Simulation summary

[DFT (LDA)] tetragonal Ba₂La₅As₄S₃ (I4/mmm, #139), compare: mixture: volume in LDA = 28.06 Å³ per atom, formation energy in LDA = -1.815 eV per atom
[DFT-r2SCAN] hexagonal ErIr₂Al₃ (P6/mmm, #191): density = 10.34 g/cm³, states at Fermi level = 0.476 per eV per atom
[DFT-r2SCAN] BaCaH4 (P-1), (010) surface: surface energy = 0.43 J/m2
[RPBE] monoclinic Rh₇CuGe₈ (Cm, #8), (021)-oriented surface: adsorption energy of H by RPBE = -0.23 eV
[DFT-r2SCAN] Hf5Hg3N3 (R3m): energy of formation = -1.09 eV/atom
[DFT-PBEsol] sodalite-type ZnO: net moment = 0.00 μB/atom; vs lab value: ZnO (P63mc): saturation moment per atom 0.0045 μB (298 K, defect-induced magnetism, 480 nm thick film, maximum versus thickness; bulk is diamagnetic, SQUID magnetometry)
[DD-RSH-CAM with spin-orbit coupling] hexagonal ordered Ge₀.₂₅Si₀.₇₅C (P6₃mc, #186): calculated band gap = 3.29 eV
[DFT-r2SCAN] Ni2SiP3 (P21), (001) surface, slab: large: adsorption energy of C by r2SCAN = 3.19 eV, adsorption energy of O by r2SCAN = 0.08 eV, adsorption energy of C less that of O by r2SCAN = 3.11 eV
[DFT-r2SCAN] monoclinic Zn₄GaAlAs₂Se₄ (C2, #5): volume = 22.8 Å³/atom
[r2SCAN+U] triclinic Mg₃RhW₄O₁₆ (P1̄, #2): energy of formation = -2.35 eV/atom
[DFT-r2SCAN] CsBa7Zr8O24 (Pm-3m): density = 6.12 g/cm³, energy above competing phases = 26 meV/atom, cohesive energy = 6.67 eV/atom, states at Fermi level = 0.37 per eV per atom
[DFT-r2SCAN] Chevrel-phase Mo₃Te₄, (101̄1)-oriented surface: work function = 5.07 eV